First-principles data

methyl-functionalized amorphous SiO2 (model of SiOCH) with 2.8 Si-CH3/nm² and 1.4 OH/nm², reaction RuCpEt(CO)2 → Ru(C5H5)Et(CO)* + CO (RuCpEt(CO)2 = dicarbonyl(cyclopentadienyl)(ethyl)ruthenium) at a full inhibitor layer of (dimethylamino)trimethylsilane (bound by SiMe3(NMe2) + H* → SiC3H9* + C2H7N; 0.7 per nm²), 1.45 nm² supercell, gas pressure 10 Pa by transition-state theory on r2SCAN+rVV10 (remark: not checked against measurements; an unconfirmed saddle; one patch of a glass that a learned potential made; the separated products may be too high; the slab may have a lower form; with estimated vibrations) => log10 of the net turnover frequency in s⁻¹ at 150 °C, neglecting competing reactions -23.0, log10 of the net turnover frequency in s⁻¹ at 250 °C, neglecting competing reactions -18.9, log10 of the net turnover frequency in s⁻¹ at 350 °C, neglecting competing reactions -16.1